Calculated properties

At the r2SCAN molecular dynamics level, one impact of a neutral 8 eV He atom on clean (100) surface of tungsten (incident along the normal, on a line that passes 1.41 Å from W at the top and 1.74 Å from W at the top, slab at 0 K) (remark: not checked against measurements; one trajectory, not a mean) shows an angle between the outgoing direction of the reflected He and the surface normal of 29 ° and a scattering angle of reflected He relative to the incident direction of 151 °.